| crystal | system | functional | remark | segregation energy at the most stable site, relative to a substitutional site in bulk CoSi₂ (negative = favorable segregation) [eV] |
|---|---|---|---|---|
| substitutional Cu on the Co sublattice at the Σ9 (221)[1-10] symmetric tilt boundary of CaF2-type CoSi₂ | Γ = 1/1.27 atoms/nm² | RPBE | not checked against measurements | -0.07 |